{"formula": "Zr5Al2C3", "sg": "No. 166", "xc": "PET-OMAD-S (machine-learned potential)", "formation energy [eV per atom]": -0.77}
{"formula": "GaInPAs", "sg": "Pmm2", "xc": "DFT-PBEsol", "formation energy [eV per atom]": -0.25}
{"formula": "InCuSb", "sg": "F-43m", "xc": "OFR2", "formation energy [eV per atom]": 0.01}
{"formula": "NaSbS2", "sg": "No. 12", "xc": "SevenNet-0 (machine-learned potential)", "formation energy [eV per atom]": -0.67}
{"formula": "PbGe4", "sg": "No. 166", "xc": "r²SCAN+rVV10", "remark": "doubtful: it includes the strain energy of another functional's geometry", "formation energy [eV per atom]": 0.12}
{"formula": "CsCN5O2", "sg": "No. 9", "xc": "SevenNet-0 (machine-learned potential)", "formation energy [eV per atom]": -0.22}
{"formula": "La2Co2Ga", "sg": "No. 166", "xc": "DFT-r2SCAN", "formation energy [eV per atom]": -0.13}
{"formula": "Zr2CoNi", "sg": "No. 38", "xc": "DFT-r2SCAN", "formation energy [eV per atom]": -0.36}
{"formula": "Y3Cd2Al7", "sg": "No. 166", "xc": "DFT-PBEsol", "formation energy [eV per atom]": -0.38}
{"formula": "GaAl2C", "sg": "No. 166", "xc": "RPA@r²SCAN", "formation energy [eV per atom]": -0.09}
{"formula": "MgCd2ZnS4", "sg": "No. 111", "xc": "DFT (LDA)", "formation energy [eV per atom]": -0.94}
{"formula": "La5As3", "sg": "No. 193", "xc": "SCAN", "remark": "doubtful: it includes the strain energy of another functional's geometry", "formation energy [eV per atom]": -1.24}
{"formula": "AuAgSn4", "sg": "No. 119", "xc": "SevenNet-l3i5 (machine-learned potential)", "formation energy [eV per atom]": 0.01}
{"formula": "K2LiCrH6", "sg": "No. 164", "xc": "MS2", "formation energy [eV per atom]": -0.34}
{"formula": "ordered Ge2.5Si0.5C2", "sg": "No. 44", "xc": "DFT-r2SCAN", "formation energy [eV per atom]": 0.90}
{"formula": "Ga3AlN2As2", "sg": "No. 6", "xc": "PET-MAD-S 1.6 (machine-learned potential)", "formation energy [eV per atom]": -0.31}